When the Cl_O defect (site 2 of 2) in rhombohedral V3MoO6 (space group R3) (1-in-24 replacement) is calculated with LDA (remark: doubtful), the electronic DOS in a window of about ±0.4 eV centered on the Fermi energy is 0.624 states/eV per atom, the electron spin polarization in an energy window around E_F is 50.51 %, the M_tot per cell is 13.05 μ_B and the maximum atom-resolved spin moment is 1.413 μ_B.

When Hg substituting for Ga in Nb2GaC MAX phase (space group P63/mmc) (1 in 8) is calculated with optPBE-vdW, the electronic DOS in a window of about ±0.4 eV centered on the Fermi energy is 0.421 states/eV per atom.

When monoclinic ordered PtS0.4Se1.2Te0.4 (space group Cm) is calculated with r2SCAN+D3(BJ)-ATM+SOC, the electronic DOS in a window of about ±0.4 eV centered on the Fermi energy is 0.238 states/eV per atom.

When Cl substituting for Se (next to 1 Ge and 1 Sb) in GeSb3Se6 (space group P1) (1 in 18) is calculated with rVV10 (remark: doubtful: the cells may differ in a second way, such as a distortion that only some of them made, so their differences needn't come from the stated change), the electronic DOS in a window of about ±0.4 eV centered on the Fermi energy is 0.443 states/eV per atom.

We ran r2SCAN+rVV10 on Mn2FeInN (space group P4/mmm) and found that its electronic DOS in a window of about ±0.4 eV centered on the Fermi energy is 0.593 states/eV per atom, its electron spin polarization in an energy window around E_F is -43.22 % and its maximum atom-resolved spin moment is 3.269 μ_B.

When a neutral H interstitial in Ni2PO5 (space group Fddd) (32-atom cell) is calculated with LDA, the electronic DOS in a window of about ±0.4 eV centered on the Fermi energy is 0.324 states/eV per atom, the electron spin polarization in an energy window around E_F is 3.94 %, the M_tot per cell is 0.395 μ_B and the maximum atom-resolved spin moment is 1.272 μ_B.

When the Ag_Al^× defect (site 1 of 2) in hexagonal Ag2Al (space group P-62m) (supercell size: 27 atoms) is calculated with HSE06 (remark: doubtful), the electronic DOS in a window of about ±0.4 eV centered on the Fermi energy is 0.170 states/eV per atom.

When the Bi_I^× defect in tetragonal YbBi2O4I (space group P4/mmm) (supercell size: 32 atoms) is calculated with HSE06, the electronic DOS in a window of about ±0.4 eV centered on the Fermi energy is 0.409 states/eV per atom.

We ran HSE06 on the W_Nb defect in tetragonal NbMo7 (space group P4/mmm) (1-in-4 replacement) and found that its electronic DOS in a window of about ±0.4 eV centered on the Fermi energy is 0.410 states/eV per atom.

When orthorhombic Sc5Ga2Te (space group Fmmm) is calculated with r2SCAN+SOC, the electronic DOS in a window of about ±0.4 eV centered on the Fermi energy is 1.091 states/eV per atom.

When the Pd_As^× defect in tetragonal Pd4Cu3As (space group I4/mmm) (supercell size: 32 atoms) is calculated with r2SCAN, the electronic DOS in a window of about ±0.4 eV centered on the Fermi energy is 0.375 states/eV per atom.

When the v_W^× defect in cubic BaSrCoWO6 (space group F-43m) (supercell size: 40 atoms) is calculated with r2SCAN (remark: not the ground state), the electronic DOS in a window of about ±0.4 eV centered on the Fermi energy is 0.191 states/eV per atom, the electron spin polarization in an energy window around E_F is -65.34 %, the M_tot per cell is 12.21 μ_B and the maximum atom-resolved spin moment is 2.736 μ_B.